Computed values

PBEsol ΔSCF on HSE06 geometries run on amorphous HfO2 on amorphous SiO2, Hf atom (bonded to 1 H at 1.96 Å and 6 O at 2.00 to 2.42 Å; bonded to the added H; 0.4 Å into the amorphous HfO2 from the interface) at interstitial H (charge -1; 0.9 Å into the amorphous SiO2 from the interface) in a stack (remark: atoms' shifts narrowly missed their lab check; one small model of the interface; the frozen core made Hf's shifts 21% too large in test molecules; not converged with the cell's size) finished: XPS binding-energy shift of Hf 4f from the same atom's defect-free value = -0.42 eV, Hf 4f binding-energy shift excluding final-state screening, vs. the same atom with no defect = -0.28 eV
LAK ΔSCF on r2SCAN geometries run on m-phase HfO2(010) film between TiN(001) contacts with 7.5 added oxygen atoms per square nanometer, Hf atom (bonded to 7 O at 2.01 to 2.81 Å; 3.1 Å into the monoclinic HfO2(010) from the electrode's outer plane) in a stack (remark: atoms' shifts narrowly missed their lab check; one small model of the interface; the shift's zero is unsure by a few tenths of an eV; the frozen core made Hf's shifts 21% too large in test molecules) finished: Hf 4f binding energy shift relative to the average in monoclinic HfO2(010) at 3 to 5.5 Å from the metal = -0.07 eV
r2SCAN ΔSCF on HSE06 geometries run on orthorhombic Hf0.5Zr0.5O2(100) film on an amorphous SiO2 substrate, Hf atom (bonded to 6 O at 2.07 to 2.32 Å; 1.9 Å from the defect's centre; 1.4 Å into the orthorhombic Hf0.5Zr0.5O2 from the interface) at an O vacancy (charge 0; 0.4 Å into the orthorhombic Hf0.5Zr0.5O2 from the interface) in a stack (remark: atoms' shifts narrowly missed their lab check; one small model of the interface; the alloy is an ordered stand-in; the frozen core made Hf's shifts 21% too large in test molecules) finished: core-level Hf 4f binding-energy shift (relative to the mean line inside the orthorhombic Hf0.5Zr0.5O2 without the defect) = -0.68 eV
r2SCAN ΔSCF on HSE06 geometries run on HfO2/SiO2 on Si(001) (model 2), Hf atom (bonded to 7 O at 1.98 to 2.41 Å; 1.7 Å into the amorphous HfO2 from the SiO2/HfO2 interface nearest the channel's upper face) in a stack (remark: atoms' shifts narrowly missed their lab check; one small model of the interface; a final state kept from drawing electrons into an empty level; the frozen core made Hf's shifts 21% too large in test molecules) finished: Hf 4f core-level shift with respect to the mean binding energy in the a-HfO2 interior = 0.18 eV